DFT results

r²SCAN+rVV10 predicts that K2PtC2 [P-3m1] has a density of 4.25 g/cm³ and an E_coh of 4.82 eV atom⁻¹.
r²SCAN+rVV10 gives trigonal Cl6CuFeRb2 [P-3m1, no. 164] a volume of 24 Å^3/atom.
PBEsol against the same mixture gives ScPt2Al [Fm-3m] (compare: mixture) a formation energy with respect to competing phases (PBEsol) of 60 meV per atom.
r²SCAN+D4 gives monoclinic C2Cl5N [P2_1/m, no. 11] a volume of 24 Å^3/atom.
r²SCAN+U predicts that TlCo2Cl6 [P-31m] has an E_form of -1.0 eV atom⁻¹.
DFT (r2SCAN) gives cubic CoZn [Pm-3m, no. 221] a shear modulus of 67.5 GPa and a Young's modulus of 170 GPa.
DFT (r2SCAN) gives tetragonal AuCl4PdRb [P4/mmm, no. 123] a volume of 33 Å^3/atom.
DFT (r2SCAN) predicts that tetragonal IrMg2 [I4/mmm, no. 139] has an E_form of -0.4 eV atom⁻¹.
r²SCAN+rVV10 gives RbTlBr2 [R-3m] a net magnetization of 0.0 μB/atom.
DFT (r2SCAN) gives tetragonal Be4N4Np [I4/m, no. 87] a net magnetization of 0.3 μB/atom.
DFT (r2SCAN) gives cubic ordered Hf0.5Ti0.5Ni [Fm-3m, no. 225] a volume of 15 Å^3/atom.
DFT (PBE) gives monoclinic Ba2IO6Rb [P2_1/m, no. 11] a calculated E_gap of 2.6 eV.
vdW-DF3-opt2 predicts that trigonal Cs3HO3Sn2 [P-3m1, no. 164] has a volume of 28 Å^3/atom.
DFT (LDA) predicts that monoclinic INZr [P2_1/m, no. 11] has a calculated E_gap of 1.6 eV.
r²SCANh predicts that MnH2 [Fm-3m] has an E_form of 0.0 eV atom⁻¹.
r²SCAN+rVV10 gives orthorhombic LiPSr [Pnma, no. 62] a density of 3.24 g/cm³, a decomposition energy ΔE_d (compound minus competing phases) of -68 meV per atom and an E_coh of 3.53 eV atom⁻¹.
r²SCAN+U predicts that triclinic F9K2Ni2 [P1, no. 1] has an E_form of -2.1 eV atom⁻¹.
r²SCAN+rVV10 predicts that cubic Ba2O6ScV [Fm-3m, no. 225] has a net magnetization of 0.0 μB/atom.
DFT (PBE) gives hexagonal BeLi2Si [P6_3/mmc, no. 194] a volume of 14 Å^3/atom.
DFT (r2SCAN) predicts that ThCoAl [Pnma] (no spin) has a volume of 19 Å^3/atom.
r²SCAN+rVV10 predicts that trigonal As4Be4LiRb3 [P-3m1, no. 164] has a bulk modulus B_0 of 44 GPa.
r²SCAN+rVV10 gives monoclinic Br9Rb7 [P2/m, no. 10] a density of 3.86 g/cm³, a decomposition energy ΔE_d (compound minus competing phases) of 22 meV per atom and an E_coh of 2.93 eV atom⁻¹.
DFT (r2SCAN) gives cubic F6KNi2 [Fm-3m, no. 225] a volume of 13 Å^3/atom.
r²SCAN+U predicts that cubic CrF6K2Na [Fm-3m, no. 225] has a calculated E_gap of 4.2 eV.